CdMg₃Te₄ (100) (P-4m2), outermost layer Mg₂Te₂, subsurface MgCdTe₂ and, on the other side, outermost layer MgCdTe₂, subsurface Mg₂Te₂ / r2SCAN+rVV10 / mean surface energy: 0.45 J/m² / mean tensile surface stress averaged over directions: 0.2 N/m
NiSc₂ (110) (Fd-3m), outermost layer a half-occupied layer of Ni, subsurface 2 Sc and, on the other side, outermost layer a half-occupied layer of Ni, subsurface Sc₃Ni₂ / r²SCAN / mean surface energy: 1.63 J/m² / mean tensile surface stress averaged over directions: 0.5 N/m